Calculated properties

Formula, Space group, Case, Functional, Result
Y3RuAu2, P4/mmm, 197Au Mössbauer spectrum, r2SCAN, Au quadrupole splitting -0.54 mm/s; Vzz at the Au nucleus -5.11 ×10²¹ V/m²; Au quadrupolar asymmetry parameter ηQ 0.00
Y₃IrPt₂In₃, "P6̄2m, no. 189", 193Ir nuclear gamma resonance (NGR) spectrum, r2SCAN, Ir quadrupole splitting 2.32 mm/s; Vzz at the Ir nucleus 15.0 ×10²¹ V/m²; Ir quadrupolar asymmetry parameter ηQ 0.00
Ti₃IrAl₂C, "Fd3̄m, no. 227", 193Ir nuclear gamma resonance (NGR) spectrum, r2SCAN, Ir quadrupole splitting 2.32 mm/s; Vzz at the Ir nucleus 15.1 ×10²¹ V/m²; Ir quadrupolar asymmetry parameter ηQ 0.00
Ti₂AgAu, "Pmma, no. 51", 197Au nuclear gamma resonance (NGR) spectrum, r2SCAN, Au quadrupole splitting -2.00 mm/s; Vzz at the Au nucleus -18.6 ×10²¹ V/m²; Au quadrupolar asymmetry parameter ηQ 0.29
LaNb₂Ir₂, "I4/mmm, no. 139", 193Ir nuclear gamma resonance (NGR) spectrum, r2SCAN, Ir quadrupole splitting -3.40 mm/s; Vzz at the Ir nucleus -22.1 ×10²¹ V/m²; Ir quadrupolar asymmetry parameter ηQ 0.00
Sc2AuC, P63/mmc, 197Au Mössbauer spectrum, r2SCAN, Au quadrupole splitting 0.35 mm/s; Vzz at the Au nucleus 3.29 ×10²¹ V/m²; Au quadrupolar asymmetry parameter ηQ 0.00
Ru5AuAl6, Immm, 197Au Mössbauer spectrum, r2SCAN, Au quadrupole splitting -1.09 mm/s; Vzz at the Au nucleus -9.25 ×10²¹ V/m²; Au quadrupolar asymmetry parameter ηQ 0.84
Co₄Au₂Si₇, "C2/m, no. 12", 197Au nuclear gamma resonance (NGR) spectrum, r2SCAN, Au quadrupole splitting -3.78 mm/s; Vzz at the Au nucleus -31.7 ×10²¹ V/m²; Au quadrupolar asymmetry parameter ηQ 0.90
Y₅RuAu₂, "Pbam, no. 55", 197Au nuclear gamma resonance (NGR) spectrum, r2SCAN, Au quadrupole splitting -2.73 mm/s; Vzz at the Au nucleus -24.9 ×10²¹ V/m²; Au quadrupolar asymmetry parameter ηQ 0.45
Ca₂Ir₃Zn, "R3̄m, no. 166", 193Ir nuclear gamma resonance (NGR) spectrum, r2SCAN, Ir quadrupole splitting -4.23 mm/s; Vzz at the Ir nucleus -25.9 ×10²¹ V/m²; Ir quadrupolar asymmetry parameter ηQ 0.60
Ni4Ir2GaSi, P-4m2, 193Ir Mössbauer spectrum, r2SCAN, Ir quadrupole splitting 1.11 mm/s; Vzz at the Ir nucleus 7.14 ×10²¹ V/m²; Ir quadrupolar asymmetry parameter ηQ 0.24
PdAu₂F₈, "P2₁/c, no. 14", 197Au nuclear gamma resonance (NGR) spectrum, r2SCAN, Au quadrupole splitting -2.66 mm/s; Vzz at the Au nucleus -25.0 ×10²¹ V/m²; Au quadrupolar asymmetry parameter ηQ 0.17
LaRhIrSnP, "P4/nmm, no. 129", 193Ir nuclear gamma resonance (NGR) spectrum, r2SCAN, Ir quadrupole splitting -1.54 mm/s; Vzz at the Ir nucleus -9.99 ×10²¹ V/m²; Ir quadrupolar asymmetry parameter ηQ 0.00
KUAu₂Sb₂, "P3̄m1, no. 164", 197Au nuclear gamma resonance (NGR) spectrum, r2SCAN+rVV10, Au quadrupole splitting 3.44 mm/s; Vzz at the Au nucleus 32.4 ×10²¹ V/m²; Au quadrupolar asymmetry parameter ηQ 0.00
Ba₈Rh₂Ir, "C2/m, no. 12", 193Ir nuclear gamma resonance (NGR) spectrum, r2SCAN+rVV10, Ir quadrupole splitting -2.05 mm/s; Vzz at the Ir nucleus -13.1 ×10²¹ V/m²; Ir quadrupolar asymmetry parameter ηQ 0.26
ScCuAu, I4mm, 197Au Mössbauer spectrum, r2SCAN, Au quadrupole splitting -1.90 mm/s; Vzz at the Au nucleus -17.9 ×10²¹ V/m²; Au quadrupolar asymmetry parameter ηQ 0.00
TiIrAu, C2/m, 197Au Mössbauer spectrum, r2SCAN, Au quadrupole splitting 1.07 mm/s; Vzz at the Au nucleus 9.25 ×10²¹ V/m²; Au quadrupolar asymmetry parameter ηQ 0.77
Ni₁₂IrPt₃, "P4/mmm, no. 123", 193Ir nuclear gamma resonance (NGR) spectrum, r2SCAN, Ir quadrupole splitting -0.16 mm/s; Vzz at the Ir nucleus -1.06 ×10²¹ V/m²; Ir quadrupolar asymmetry parameter ηQ 0.00
Ta2NbAu, Cmmm, 197Au Mössbauer spectrum, r2SCAN, Au quadrupole splitting -2.76 mm/s; Vzz at the Au nucleus -24.7 ×10²¹ V/m²; Au quadrupolar asymmetry parameter ηQ 0.57
Ba8IrF2, C2/m, 193Ir Mössbauer spectrum, r2SCAN+rVV10, Ir quadrupole splitting 0.92 mm/s; Vzz at the Ir nucleus 5.99 ×10²¹ V/m²; Ir quadrupolar asymmetry parameter ηQ 0.07
Ir₂NiGa, "P4/mmm, no. 123", 193Ir nuclear gamma resonance (NGR) spectrum, r2SCAN, Ir quadrupole splitting -0.36 mm/s; Vzz at the Ir nucleus -2.33 ×10²¹ V/m²; Ir quadrupolar asymmetry parameter ηQ 0.24
Ca₂Ir₂Sn₃, "C2/m, no. 12", 193Ir nuclear gamma resonance (NGR) spectrum, r2SCAN, Ir quadrupole splitting 1.14 mm/s; Vzz at the Ir nucleus 7.36 ×10²¹ V/m²; Ir quadrupolar asymmetry parameter ηQ 0.10
La₄Ir₂Sn, "Cmcm, no. 63", 193Ir nuclear gamma resonance (NGR) spectrum, r2SCAN, Ir quadrupole splitting 3.52 mm/s; Vzz at the Ir nucleus 22.8 ×10²¹ V/m²; Ir quadrupolar asymmetry parameter ηQ 0.11
C₁₄H₂₀ClIrN₂S, "P1̄, no. 2", 193Ir nuclear gamma resonance (NGR) spectrum, r2SCAN+rVV10, Ir quadrupole splitting 5.77 mm/s; Vzz at the Ir nucleus 35.0 ×10²¹ V/m²; Ir quadrupolar asymmetry parameter ηQ 0.65
SrIrO3, R-3c, 193Ir Mössbauer spectrum, r2SCAN, Ir quadrupole splitting 1.07 mm/s; Vzz at the Ir nucleus 6.93 ×10²¹ V/m²; Ir quadrupolar asymmetry parameter ηQ 0.03
La3IrPd2Sn3, P-62m, 193Ir Mössbauer spectrum, r2SCAN, Ir quadrupole splitting 0.51 mm/s; Vzz at the Ir nucleus 3.31 ×10²¹ V/m²; Ir quadrupolar asymmetry parameter ηQ 0.00
IrZn₃, "Pmmn, no. 59", 193Ir nuclear gamma resonance (NGR) spectrum, r2SCAN, Ir quadrupole splitting -0.72 mm/s; Vzz at the Ir nucleus -4.52 ×10²¹ V/m²; Ir quadrupolar asymmetry parameter ηQ 0.45
Cr₂Pd₆Au, "Fmmm, no. 69", 197Au nuclear gamma resonance (NGR) spectrum, r2SCAN, Au quadrupole splitting -0.94 mm/s; Vzz at the Au nucleus -8.81 ×10²¹ V/m²; Au quadrupolar asymmetry parameter ηQ 0.11
Sc₈IrGa₂, "C2/m, no. 12", 193Ir nuclear gamma resonance (NGR) spectrum, r2SCAN, Ir quadrupole splitting 2.65 mm/s; Vzz at the Ir nucleus 15.5 ×10²¹ V/m²; Ir quadrupolar asymmetry parameter ηQ 0.83
Ir₂Cu₃, "R3̄m, no. 166", 193Ir nuclear gamma resonance (NGR) spectrum, r2SCAN, Ir quadrupole splitting 1.44 mm/s; Vzz at the Ir nucleus 9.33 ×10²¹ V/m²; Ir quadrupolar asymmetry parameter ηQ 0.00
AuAlSe₂, "P4₂/m, no. 84", 197Au nuclear gamma resonance (NGR) spectrum, r2SCAN+rVV10, Au quadrupole splitting -5.23 mm/s; Vzz at the Au nucleus -49.0 ×10²¹ V/m²; Au quadrupolar asymmetry parameter ηQ 0.19
Ca5Rh2Au2, Cmce, 197Au Mössbauer spectrum, r2SCAN, Au quadrupole splitting -0.46 mm/s; Vzz at the Au nucleus -3.85 ×10²¹ V/m²; Au quadrupolar asymmetry parameter ηQ 0.87